Calculated properties

- cadmium monoantimonide [Pbca], (010) face, 12.2 Å film: DFT (LDA) surface formation energy 0.47 J/m²
- bcc gold, (111) face, 8.4 Å film: EAM (force field) surface formation energy 0.98 J/m² [measured: Au (Fm-3m): mean surface energy 1.4 J/m² (solid-vapor)]
- 2H-copper(I) gallium oxide [P6_3/mmc], (10-10) face, 12.7 Å film: DFT (LDA) surface formation energy 0.98 J/m²
- orthorhombic indium(II) sulfide, (001) face, 7.9 Å film: DFT-PBEsol surface formation energy 0.37 J/m²
- delta′-niobium mononitride, (10-10) face, 10.3 Å film: DFT-PBEsol (remark: doubtful: it includes the strain energy of another functional's geometry) surface formation energy 2.54 J/m²
- Ni2ZnGa [P4/mmm], (110) face, 8.1 Å film: DFT-r2SCAN (remark: doubtful: it includes the strain energy of another functional's geometry) surface formation energy 1.43 J/m²
- γ-TiCu [P4/nmm], (100) face, 9.4 Å film: DFT-PBE surface formation energy 1.99 J/m²
- SnSTe [F-43m], (001) face, 16.9 Å film: DFT-PBE surface formation energy 0.15 J/m²